mullite-type Mn$_{2}$GdO$_{5}$ by r²SCAN+U → specific heat c$_{v}$ at 298 K 0.426 J/(g K)